Calculated properties

## LaCuTeSe (space group P2_1/c)
HSE results
calculated energy band gap: 1.0 eV

## Ta8InBi (space group I4mm)
r2SCAN+rVV10 results
ΔE_f: 0.0 eV per atom

## diyttrium triselenide (Y2Se3) (space group Pnma)
HSE results
calculated energy band gap: 1.1 eV

## ZnAlCrO4 (space group Imma)
r2SCAN+U results
ΔE_f: -2.6 eV per atom